Simulation summary

compound, case, theory, remark, nuclear quadrupole coupling constant C_Q of ¹⁷O [MHz]
low-density a-InGaZnO₄ model with ρ = 5.24 g·cm⁻³, "O atom (bonded to 2 In and 1 Zn at 1.91 to 2.05 Å), defect-free, melt-quenched sample 8", r²SCAN with semicore states, such values missed their lab check; a learned potential made the glass, 5.73